Simulation summary

When the surface reaction CH₃F* → CH₃* + F* over θ-CuAl₂(101) (Al/Cu termination) is calculated with rev-vdW-DF2, the carbon-fluorine distance in the activated complex (bond being broken) is 1.87 Å, the abs(ν_imag) at the TS, rigid slab is 508 1/cm, the Bader charge on the adsorbate in the transition state (net) is -0.46 e and the change in forward activation energy on including zero-point energy is -0.10 eV.